Calculated properties

A surface Y atom (bonded to 5 O, and to O of the adsorbate; 1.4 Å below the adsorbate-free surface's top heavy atom) beside reacted acetylacetone (enol) (split into C5H7O2 (on Y) and H (on O)) on Y₂O₃(111) (bixbyite, fluorinated, bridging F at 3.1 nm⁻²) (θ = 0.52 nm⁻²) was studied in r2SCAN on r2SCAN+rVV10 geometries (remark: other products may be lower), where its initial-state Bader charge of Y (no core hole) equals 2.22 e and its Bader charge on core-ionised Y, counting the hole's positive charge equals 2.52 e.